Computed values

r²SCAN run on MgO3Pt in R3c, at 300 K finished: percentage ratio of third-order to harmonic forces under classical thermal sampling = 13, percentage share of four-phonon interactions in the scattering of heat-conducting phonons = 3, percentage contribution of tunneling to thermal conductivity = 1
r²SCAN run on PrHo3S6 in P21/m, at 300 K finished: percentage ratio of third-order to harmonic forces under classical thermal sampling = 17, percentage share of four-phonon interactions in the scattering of heat-conducting phonons = 5, percentage contribution of tunneling to thermal conductivity = 6
r2SCAN+U+rVV10 run on vanadium(IV) fluoride (VF4) in P21/c, at 300 K finished: percentage ratio of third-order to harmonic forces under classical thermal sampling = 18, percentage share of four-phonon interactions in the scattering of heat-conducting phonons = 27, percentage contribution of tunneling to thermal conductivity = 18
r²SCAN run on MnRuSnTa in F-43m, at 600 K finished: percentage ratio of third-order to harmonic forces under classical thermal sampling = 15, percentage share of four-phonon interactions in the scattering of heat-conducting phonons = 7, percentage contribution of tunneling to thermal conductivity = 1
r²SCAN run on thorium orthogermanate (ThGeO4) in I41/a, at 600 K finished: percentage ratio of third-order to harmonic forces under classical thermal sampling = 20, percentage share of four-phonon interactions in the scattering of heat-conducting phonons = 6, percentage contribution of tunneling to thermal conductivity = 10
r²SCAN run on CaMg3O4 in Cmmm, at 600 K finished: percentage ratio of third-order to harmonic forces under classical thermal sampling = 18, percentage share of four-phonon interactions in the scattering of heat-conducting phonons = 20, percentage contribution of tunneling to thermal conductivity = 13
r2SCAN+rVV10 run on AsTeY in Pnma, at 600 K finished: percentage ratio of third-order to harmonic forces under classical thermal sampling = 22, percentage share of four-phonon interactions in the scattering of heat-conducting phonons = 9, percentage contribution of tunneling to thermal conductivity = 6
r2SCAN+rVV10 run on I6RuZr in P31m, at 600 K finished: percentage ratio of third-order to harmonic forces under classical thermal sampling = 28, percentage share of four-phonon interactions in the scattering of heat-conducting phonons = 29, percentage contribution of tunneling to thermal conductivity = 10
r²SCAN run on chalcopyrite zinc tin nitride, at 300 K finished: percentage ratio of third-order to harmonic forces under classical thermal sampling = 16, percentage share of four-phonon interactions in the scattering of heat-conducting phonons = 6, percentage contribution of tunneling to thermal conductivity = 1
r2SCAN+rVV10 run on MgTe4Zn3 in I-42m, at 300 K finished: percentage ratio of third-order to harmonic forces under classical thermal sampling = 22, percentage share of four-phonon interactions in the scattering of heat-conducting phonons = 21, percentage contribution of tunneling to thermal conductivity = 1
r²SCAN run on FLiO4SiSr2 in P21/m, at 300 K finished: percentage ratio of third-order to harmonic forces under classical thermal sampling = 17, percentage share of four-phonon interactions in the scattering of heat-conducting phonons = 28, percentage contribution of tunneling to thermal conductivity = 41
r²SCAN run on Al8As7Sb in F-43m, at 600 K finished: percentage ratio of third-order to harmonic forces under classical thermal sampling = 22, percentage share of four-phonon interactions in the scattering of heat-conducting phonons = 24